Simulation summary

Formula  Space group  Case  Functional  Remark  Substitution energy [eV]
ordered Mg0.2Hg0.8Te  F222  gallium at the mercury position (Ga_Hg) (site 1 of 2), substitution level 1/12  PBEsol  -  0.20
Si5Sn  P3m1  arsenic at the tin position (As_Sn), substitution level 1/4  rSCAN  doubtful: it includes the strain energy of another functional's geometry  -0.07
Ag3Ga  Pm-3m  aluminum at the gallium position (Al_Ga), substitution level 1/8  PBEsol  -  -0.24
CO2Si2  -  aluminum at the silicon position (Al_Si) in a sheet, substitution level 1/8  SevenNet-l3i5 (machine-learned potential)  -  -0.87
Al2Ir  P4/mmm  nickel at the iridium position (Ni_Ir), substitution level 1/8  r²SCAN  -  1.07
Ti3Ta3Al2C4  P3m1  Zr substituting for Ti (site 3 of 3), 1 in 12  PBEsol  -  0.31
Al2Cu  Immm  boron at the aluminum position (B_Al), substitution level 1/18  PET-MAD-S 1.6 (machine-learned potential)  doubtful: it relaxed to a cell whose proportions differ from the given one's by over 8%  1.51
Ge3LaV  P6_3/mmc  potassium at the lanthanum position (K_La), substitution level 1/6  PET-MAD-S 1.6 (machine-learned potential)  -  2.67
A15 SiV3  -  molybdenum at the vanadium position (Mo_V), substitution level 1/24  PET-MAD-S 1.6 (machine-learned potential)  -  -0.03
ordered Mg0.25Zn0.75Te  Pmm2  cadmium at the zinc position (Cd_Zn) (site 2 of 2), substitution level 1/12  r²SCAN  -  0.05
IrO4Ru  Cmmm  niobium at the iridium position (Nb_Ir), substitution level 1/4  r²SCAN  -  -5.83
sulvanite Cu3NbSe4  P-43m  hafnium at the niobium position (Hf_Nb), substitution level 1/4  PBEsol  -  -0.12